Computed values

According to HISS, tantalum monoxide (TaO) (R-3m, #166) (at 4 gigapascals) has a lowest optical phonon at the zone centre (negative if imaginary) of 244.2 cm⁻¹.

At the r2SCAN level, Zn2SnGeO6 (R3, #146) shows an energy of formation of -1.73 eV/atom.

According to HSE06, indium(I) sulfide (In2S) (P-3m1, #164) has a lowest optical phonon at the zone centre (negative if imaginary) of 74.99 cm⁻¹.

At the HISS level, the calcium nickel oxide CaNi4O8 (R-3m, #166) (uniaxial strain ε = -1.5% along [0001]) shows a calculated band gap of 2.28 eV.

According to PBEsol, Ca3PBr3 (Pm-3m) (remark: without LO-TO splitting) has a top optical phonon of 226 cm-1.

At the r²SCAN+D4+SOC level, the barium strontium zinc sulfide Ba3SrZn2S6 (Cm, #8) shows a volume of 26.6 Å³/atom.

At the DD-RSH-CAM level, Mg4Cl3FAt4 (I-42m, #121) shows a calculated band gap of 2.93 eV.

At the r2SCAN level, Sc2SbAsO6 (R3m) shows a hole mass (harmonic mean over directions) of 1.822 m_e.

At the PBEsol level, the Sc-Ti compound ScTi5 (P-62m, #189) shows an energy of formation of 0.03 eV/atom.

According to HSE06, the Ti-Au-Al compound Ti3AuAl2 (P4/mmm, #123) has a calculated band gap of 0.00 eV.

At the vdW-DF level, the Ca-Sc-Ni compound CaSc2Ni3 (P4/mmm, #123) shows a density of states within about 0.2 eV of the Fermi level of 0.704 states/eV per atom.

At the rSCAN level, Rb2HgGeSe4 (I-42m, #121) (under biaxial strain of -1.5% in the (100) plane) shows an energy relative to the unstrained cell of 2.770 meV/atom and a mean in-plane stress, positive in tension of -0.902 GPa.

According to PET-OMat-S (machine-learned potential), the Hf-Cu compound Hf3Cu (P4/mmm, #123) (remark: without LO-TO splitting) has a top optical phonon of 150 cm-1.

At the AM05 level, BeHg4S3Te2 (R3m, #160) (remark: doubtful: it includes the strain energy of another functional's geometry) shows an energy of formation of -0.10 eV/atom.

At the r²SCAN+SOC level, the Ti-Ru-Al compound TiRu4Al3 (I4/mmm, #139) shows a density of states within about 0.2 eV of the Fermi level of 0.715 states/eV per atom.

At the HSE06 level, Cd2BaP2 (I4/mmm) shows a density of 5.649 g/cm³, a mean distance to the nearest neighbour of 2.860 Å, a lattice constant a of 4.269 Å, a lattice constant c of 13.68 Å and a mean distance from the Cd site to its 4 nearest neighbours of 2.700 Å.

According to r2SCAN, B1 yttrium nitride (remark: without LO-TO splitting) has a top optical phonon of 200 cm-1.

According to PBEsol, the gadolinium tin nitride GdSnN (P4/nmm, #129) (at 1 gigapascals) has a change in volume of -1.999 %.

At the optB88-vdW level, the Mn-Ir compound Mn3Ir (Pm-3m, #221) (remark: doubtful: it includes the strain energy of another functional's geometry) shows an energy of formation of -0.07 eV/atom.

At the r2SCAN level, the titanium vanadium nitride Ti2V2N3 (C2/m, #12) shows a lattice constant a of 9.835 Å, a lattice constant b of 2.947 Å, a lattice constant c of 5.050 Å, a density of 5.610 g/cm³, a mean distance to the nearest neighbour of 2.016 Å and a β of the conventional cell of 104.3 °.

At the HSE06 level, RbLi2InBr5Cl (P1) (at 4 GPa) shows a calculated band gap of 4.38 eV.

At the r2SCAN level, the magnesium molybdenum selenide MgMoSe4 (C2/c, #15) (+3% equibiaxial strain in (010), other strain components zero) shows a calculated band gap of 0.20 eV.

According to PBEsol, Ti4O2PSe (P-6m2, #187) has a volume of 12.4 Å³/atom.

According to HSEsol, Ta2Cr3Mn (R-3m) has a calculated band gap of 0.00 eV.